Simulation summary

monoclinic hafnia, Nb–In defect pair (Nb_Hf–In_Hf), in its lowest form at each charge / DFT (r2SCAN) (remark: not checked against measurements) / relaxation volume in charge state 0 0.1 Å³ / rate of change of formation energy with (001) in-plane biaxial tensile strain at charge 0 29 meV/% / formation energy change per unit tensile strain under [100] uniaxial stress, defect charge 0 6 meV/%
hafnon (hafnium orthosilicate), vacancy–La defect pair (V_O–La_Hf), in its lowest form at each charge / DD-r2SCAN (remark: not checked against measurements) / V_rel (q = +1, E_F = VBM) 13.6 Å³ / relaxation volume ΔV_rel of the +1 charge state, Fermi energy at the conduction band edge 17.5 Å³ / strain derivative of the defect formation energy, dE_f/dε, for biaxial tension in the (001) plane, q = +1, E_F at the VBM -208 meV/% / strain derivative of the defect formation energy for uniaxial stress along [100] (tensile strain positive), charge state +1, E_F at the VBM, minimum over defect orientations -108 meV/% / upper limit over orientations of the formation energy vs. tensile strain slope, uniaxial stress along [100], charge +1, Fermi energy at the valence band edge -90 meV/%
θ-Al2O3 [C2/m], Fe on Al's site next to a vacancy of Al, in the lowest form on its migration path / DFT (PBEsol) (remark: a rival form or path lies close; not checked against measurements) / V_rel (q = -3, E_F = VBM) 5.9 Å³ / relaxation volume ΔV_rel of the -3 charge state, Fermi energy at the conduction band edge -15.7 Å³
cubic scandia, vacancy–Al defect pair (V_Sc–Al_Sc), in the lowest form on its migration path / hybrid DFT (HSE06) (remark: a rival form or path lies close; the pair may not be bound; not checked against measurements) / V_rel (q = -3, E_F = VBM) 3.0 Å³ / relaxation volume ΔV_rel of the -3 charge state, Fermi energy at the conduction band edge -0.9 Å³